{"formula": "cubic ZrBaO3", "sg": "Pm-3m", "xc": "GGA-PBEsol", "lattice parameter a [angstrom]": 4.181, "density [g cm⁻³]": 6.285, "avg. NN distance rNN [angstrom]": 2.263, "average bond length from Zr to its 6 closest atoms [angstrom]": 2.090, "measured": "a = 4.193 Å (cubic perovskite), density = 6.26 g/cm³ (cubic, theoretical density)"}
{"formula": "gamma-GaSe", "sg": "R3m", "case": "sheet, 3 layers", "xc": "vdW-DF-cx", "electron effective mass m* [m₀]": 0.13}